Calculated properties

AlP (F-43m) with a substitutional carbon concentration of 1.5×10²¹ cm⁻³ (6.25% of the phosphorus sublattice), periodic array of neutral dopants, at the undoped r2SCAN lattice, no spin-orbit coupling; LAK on r2SCAN geometries (remark: not checked against measurements); band velocity relative to the undoped band's (corrected for the array's band folding, at the Fermi surface): 0.98; spectral weight kept by the unfolded band (at the Fermi surface): 97 %; share of the band on C (at the Fermi surface): 3.4 %; share of the band on the replaced atom before doping (at the Fermi surface): 5.1 %
BAs (F-43m) with Si on 3.12% of the As sites (1.1×10²¹ cm⁻³), periodic array of neutral dopants, at the undoped r2SCAN lattice, no spin-orbit coupling; HSE06 on r2SCAN geometries (remark: not checked against measurements); band velocity relative to the undoped band's (corrected for the array's band folding, at the Fermi surface): 0.99; spectral weight kept by the unfolded band (at the Fermi surface): 96 %; share of the band on Si (at the Fermi surface): 3.0 %; share of the band on the replaced atom before doping (at the Fermi surface): 1.7 %
SiGe:V (F-43m, N_V = 3.7×10²⁰ cm⁻³, 1.56% of Si sites), ordered alloy, periodic array of neutral dopants, at the undoped r2SCAN lattice, no spin-orbit coupling; TASK on r2SCAN geometries (remark: not checked against measurements); band velocity relative to the undoped band's (corrected for the array's band folding, at the Fermi surface): 0.78; spectral weight kept by the unfolded band (at the Fermi surface): 77 %; share of the band on V (at the Fermi surface): 13 %; share of the band on the replaced atom before doping (at the Fermi surface): 0.6 %
AlAs (space group F-43m) doped with 6.8×10²⁰ cm⁻³ Zn occupying 3.12% of the Al sublattice, periodic array of neutral dopants, at the undoped r2SCAN lattice, no spin-orbit coupling; r2SCAN (remark: not checked against measurements); band velocity relative to the undoped band's (corrected for the array's band folding, at the Fermi surface): 0.99; spectral weight kept by the unfolded band (at the Fermi surface): 84 %; share of the band on Zn (at the Fermi surface): 4.1 %; share of the band on the replaced atom before doping (at the Fermi surface): 0.5 %
ZnTe (space group F-43m) doped with 2.8×10²⁰ cm⁻³ Li occupying 1.56% of the Zn sublattice, periodic array of neutral dopants, at the undoped r2SCAN+rVV10 lattice, no spin-orbit coupling; r2SCAN (remark: not checked against measurements); band velocity relative to the undoped band's (corrected for the array's band folding, at the Fermi surface): 0.97; spectral weight kept by the unfolded band (at the Fermi surface): 96 %; share of the band on Li (at the Fermi surface): 0.3 %; share of the band on the replaced atom before doping (at the Fermi surface): 0.3 %
In-site-doped InGaZnO4 (R3m, Hf/(Hf + In) = 4 at.%, N_Hf = 4.9×10²⁰ cm⁻³), crystal with Ga and Zn in separate layers, periodic array of neutral dopants, at the undoped r2SCAN lattice, site symmetry 3m, no spin-orbit coupling; LAK on r2SCAN geometries (remark: not checked against measurements; another form is close in energy, and other methods may prefer it); band velocity relative to the undoped band's (corrected for the array's band folding, at the Fermi surface): 0.99; spectral weight kept by the unfolded band (at the Fermi surface): 99 %; share of the band on Hf (at the Fermi surface): 0.4 %; share of the band on the replaced atom before doping (at the Fermi surface): 1.1 %
Zn2SnO4 (P4122) with 6.25% of the O sites occupied by F (3.1×10²¹ cm⁻³), periodic array of neutral dopants, site beside 3 Zn and 1 Sn, at the undoped r2SCAN lattice, site symmetry 1, no spin-orbit coupling; r2SCAN (remark: not checked against measurements; another form is close in energy, and other methods may prefer it); band velocity relative to the undoped band's (corrected for the array's band folding, at the Fermi surface): 0.96; spectral weight kept by the unfolded band (at the Fermi surface): 93 %; share of the band on F (at the Fermi surface): 3.4 %; share of the band on the replaced atom before doping (at the Fermi surface): 3.6 %
In-site-doped In2O3 (Ia-3) with [Bi]/([Bi] + [In]) = 1.56% (4.8×10²⁰ cm⁻³), periodic array of neutral dopants, site beside 6 O, at the undoped r2SCAN lattice, site symmetry -3, no spin-orbit coupling; r2SCAN (remark: not checked against measurements; another form is close in energy, and other methods may prefer it); band velocity relative to the undoped band's (corrected for the array's band folding, conduction band, at the level that one electron per dopant would reach): 0.93; spectral weight kept by the unfolded band (conduction band, at the level that one electron per dopant would reach): 88 %; share of the band on Bi (conduction band, at the level that one electron per dopant would reach): 1.4 %; share of the band on the replaced atom before doping (conduction band, at the level that one electron per dopant would reach): 0.9 %
α-Ga2O3 (R-3c) with Sb/(Sb+Ga) = 6.25% (2.6×10²¹ cm⁻³), periodic array of neutral dopants, at the undoped r2SCAN lattice, no spin-orbit coupling; TASK on r2SCAN geometries (remark: not checked against measurements); band velocity relative to the undoped band's (corrected for the array's band folding, conduction band, at the level that one electron per dopant would reach): 0.87; spectral weight kept by the unfolded band (conduction band, at the level that one electron per dopant would reach): 68 %; share of the band on Sb (conduction band, at the level that one electron per dopant would reach): 13 %; share of the band on the replaced atom before doping (conduction band, at the level that one electron per dopant would reach): 3.3 %
cubic SrTiO3 (Pm-3m) with Si/(Si+Ti) = 6.25% (1.0×10²¹ cm⁻³), periodic array of neutral dopants, at the undoped r2SCAN lattice, no spin-orbit coupling; r2SCAN (remark: not checked against measurements); band velocity relative to the undoped band's (corrected for the array's band folding, conduction band, at the level that one electron per dopant would reach): 0.97; spectral weight kept by the unfolded band (conduction band, at the level that one electron per dopant would reach): 84 %; share of the band on Si (conduction band, at the level that one electron per dopant would reach): 0.1 %; share of the band on the replaced atom before doping (conduction band, at the level that one electron per dopant would reach): 6.1 %
R3m-phase InGaZnO4 doped on the Zn site at Mn/(Mn + Zn) = 11.1 at.% (1.4×10²¹ Mn atoms/cm³), crystal with Ga and Zn in separate layers, periodic array of neutral dopants, at the undoped r2SCAN lattice, no spin-orbit coupling; LAK on r2SCAN geometries (remark: not checked against measurements); band velocity relative to the undoped band's (corrected for the array's band folding, conduction band, at the level that one electron per dopant would reach): 0.99; spectral weight kept by the unfolded band (conduction band, at the level that one electron per dopant would reach): 99 %; share of the band on Mn (conduction band, at the level that one electron per dopant would reach): 0.8 %; share of the band on the replaced atom before doping (conduction band, at the level that one electron per dopant would reach): 0.9 %
Cl_O-doped TiO2 anatase (I41/amd) at 1.56% O-site occupancy (9.1×10^20 cm^-3), periodic array of neutral dopants, at the undoped r2SCAN lattice, site symmetry m, no spin-orbit coupling; LAK on r2SCAN geometries (remark: not checked against measurements; another form is close in energy, and other methods may prefer it); band velocity relative to the undoped band's (corrected for the array's band folding, at the Fermi surface): 0.93; spectral weight kept by the unfolded band (at the Fermi surface): 92 %; share of the band on Cl (at the Fermi surface): 0.1 %; share of the band on the replaced atom before doping (at the Fermi surface): 0.0 %
2H-WSe2 (P63/mmc) with Br on 6.25% of the Se sites (2.0×10²¹ cm⁻³), bulk layered crystal, periodic array of neutral dopants, at the undoped r2SCAN+rVV10 lattice, no spin-orbit coupling; HSE06 on r2SCAN+rVV10 geometries (remark: not checked against measurements; the band is ill-defined at some k-points; the mass is rough, as the band is strongly mixed); band velocity relative to the undoped band's (corrected for the array's band folding, at the Fermi surface): 0.85
hydrogen-doped Zn2SnO4 (P4122) (H on 1.56% of O sites, 7.7 × 10²⁰ H atoms per cm³), periodic array of neutral dopants, site beside 3 Zn and 1 Sn, at the undoped r2SCAN lattice, site symmetry 1, no spin-orbit coupling; r2SCAN (remark: not checked against measurements); band velocity relative to the undoped band's (corrected for the array's band folding, at the Fermi surface): 0.84; spectral weight kept by the unfolded band (at the Fermi surface): 86 %; share of the band on H (at the Fermi surface): 0.6 %; share of the band on the replaced atom before doping (at the Fermi surface): 0.8 %
germanium-doped Zn2SnO4 (P4122) (Ge on 3.12% of Zn sites, 7.7 × 10²⁰ Ge atoms per cm³), periodic array of neutral dopants, site beside 6 O, at the undoped r2SCAN lattice, site symmetry 2, no spin-orbit coupling; r2SCAN (remark: not checked against measurements; another form is close in energy, and other methods may prefer it); band velocity relative to the undoped band's (corrected for the array's band folding, at the Fermi surface): 1.01; spectral weight kept by the unfolded band (at the Fermi surface): 94 %; share of the band on Ge (at the Fermi surface): 2.2 %; share of the band on the replaced atom before doping (at the Fermi surface): 0.5 %
Mg-substituted GaAlAs2 (P-4m2, 6.25% of Al atoms replaced, dopant density 6.8×10²⁰ cm⁻³), ordered alloy, periodic array of neutral dopants, at the undoped r2SCAN lattice, no spin-orbit coupling; LAK on r2SCAN geometries (remark: not checked against measurements); band velocity relative to the undoped band's (corrected for the array's band folding, at the Fermi surface): 0.96; spectral weight kept by the unfolded band (at the Fermi surface): 93 %; share of the band on Mg (at the Fermi surface): 0.8 %; share of the band on the replaced atom before doping (at the Fermi surface): 0.5 %